SrCu2Se4 in I41/a, tetragonal was studied in vdW-DF-cx (remark: doubtful: it includes the strain energy of another functional's geometry), where its ΔE_f equals -0.54 eV atom⁻¹.

Within PET-OMat-S (machine-learned potential), Hf6Ga2C in P4/mmm is found to have a bulk modulus B_0 of 123 GPa.

Within r2SCAN meta-GGA, MgMnMo2O8 in P2, monoclinic (-0.5% biaxial strain in the (010) plane) is found to have an average volume per atom of 11.0 Å^3/atom.

Within DFT-LDA, FeB-type manganese monoboride in Pnma, orthorhombic (spins up-down-up-down) is found to have a total magnetic moment per atom of 0.00 μB/atom. When MnB (Pnma) is measured, the saturation moment per atom is 0.96 μB.